Computed values

At the DFT (r2SCAN) level, half-Heusler AsIrTi (F-43m) (ε_biax = -1% in the (001) plane) shows a density ρ of 10.24 g/cc, a mean nearest-neighbor separation of 2.550 Å, a shortest bond length from As to its first coordination sphere of 2.550 Å, a maximum first-shell As–neighbour separation r_max of 2.550 Å and an ε⊥ (normal to the (001) plane) of 1.204 %.
According to DFT (r2SCAN), Se3SnTeZn2 (Cm) has a density ρ of 5.338 g/cc, a mean nearest-neighbor separation of 2.513 Å, a lattice constant a of 8.120 Å, a unit-cell parameter b of 8.276 Å, a c-axis lattice parameter of 5.687 Å and an angle between the a and c axes of the conventional cell of 91.65 deg.
According to DFT (r2SCAN), HfSiTi (I4/mmm) has a density ρ of 8.252 g/cc, a mean nearest-neighbor separation of 2.689 Å, a lattice constant a of 3.746 Å, a c-axis lattice parameter of 14.60 Å and an average nearest-neighbor distance at the 5-coordinate Hf site of 2.745 Å.
At the DFT (PBEsol) level, Li2O (Fm-3m) (ε_biax = -4.5% in the (110) plane) shows a density ρ of 2.208 g/cc, a mean nearest-neighbor separation of 1.902 Å, a shortest bond length from O to its first coordination sphere of 1.902 Å, a maximum first-shell O–neighbour separation r_max of 1.980 Å and an ε⊥ (normal to the (110) plane) of 2.212 %. Measurements on unstrained Li2O (Fm-3m) find a density of 2 g/cm³ (293 K).
At the DFT (r2SCAN) level, half-Heusler GeNiZr (ε_biax = -1.5% in the (001) plane) shows a density ρ of 7.507 g/cc, a mean nearest-neighbor separation of 2.519 Å, a shortest bond length from Ni to its first coordination sphere of 2.519 Å, a maximum first-shell Ni–neighbour separation r_max of 2.519 Å and an ε⊥ (normal to the (001) plane) of 1.067 %.
At the DFT (PBEsol) level, SnGeS2 (Cm) shows a density ρ of 4.940 g/cc, a mean nearest-neighbor separation of 2.622 Å, a lattice constant a of 6.857 Å, a unit-cell parameter b of 3.904 Å, a c-axis lattice parameter of 6.795 Å and an angle between the a and c axes of the conventional cell of 109.2 deg.
According to DFT (r2SCAN), CuTa8 (I4/mmm) has a density ρ of 16.01 g/cc, a mean nearest-neighbor separation of 2.807 Å, a lattice constant a of 9.563 Å, a c-axis lattice parameter of 3.428 Å and an average nearest-neighbor distance at the 14-coordinate Cu site of 2.993 Å.
At the hybrid DFT (HSE06) level, AlGa3N3P (Pm) shows a density ρ of 4.908 g/cc, a mean nearest-neighbor separation of 1.993 Å, a lattice constant a of 5.423 Å, a unit-cell parameter b of 3.320 Å, a c-axis lattice parameter of 5.809 Å and an angle between the a and c axes of the conventional cell of 90.44 deg.
According to DFT (r2SCAN), BiMn2Rh2Sb (P-4m2) has a density ρ of 9.104 g/cc, a mean nearest-neighbor separation of 2.662 Å, an average distance d_avg from Sb to the 4 nearest atoms of 2.633 Å and an average distance d_avg from Bi to the 4 nearest atoms of 2.718 Å.
According to DFT (r2SCAN), BrIORb4 (I4mm) has a density ρ of 3.482 g/cc, a mean nearest-neighbor separation of 2.982 Å, a lattice constant a of 5.498 Å, a c-axis lattice parameter of 17.82 Å and a mean distance between the Rb site and its first-shell neighbors of 2.728 Å.
According to DFT (r2SCAN), Ag2AuPt (P4/mmm) has a density ρ of 15.10 g/cc, a mean nearest-neighbor separation of 2.831 Å, an average distance d_avg from Ag to the 12 nearest atoms of 2.870 Å and an average distance d_avg from Au to the 12 nearest atoms of 2.870 Å.
At the DFT (r2SCAN) level, Ba2Br2MgS2 (I4/mmm) shows a density ρ of 4.225 g/cc, a mean nearest-neighbor separation of 2.829 Å, a lattice constant a of 4.961 Å, a c-axis lattice parameter of 16.70 Å and a mean distance between the Br site and its first-shell neighbors of 3.000 Å.
According to DFT (PBEsol), HfPt4Ta (Pmmm) has a density ρ of 19.28 g/cc, a mean nearest-neighbor separation of 2.745 Å, a lattice constant a of 3.384 Å, a unit-cell parameter b of 3.405 Å, a c-axis lattice parameter of 8.519 Å and an average nearest-neighbor distance at the 12-coordinate Ta site of 2.874 Å.
According to DFT (r2SCAN), Cu2Ga2STe3 (C2) has a density ρ of 5.678 g/cc, a mean nearest-neighbor separation of 2.413 Å, a lattice constant a of 12.95 Å, a unit-cell parameter b of 5.866 Å, a c-axis lattice parameter of 5.848 Å and an angle between the a and c axes of the conventional cell of 116.2 deg.
At the DFT (PBEsol) level, As2Ba3 (P-3m1) shows a density ρ of 5.106 g/cc, a mean nearest-neighbor separation of 3.306 Å, a lattice constant a of 5.537 Å and an average distance d_avg from Ba to the 11 nearest atoms of 3.683 Å. Experimentally, As2Ba3 (phase not stated) has a density of 4.1 g/cm³ (288 K).
At the DFT (r2SCAN) level, HfNNb2 (P4/nmm) shows a density ρ of 10.41 g/cc, a mean nearest-neighbor separation of 2.329 Å, a lattice constant a of 3.276 Å, a c-axis lattice parameter of 11.24 Å and a mean distance between the Nb site and its first-shell neighbors of 2.753 Å.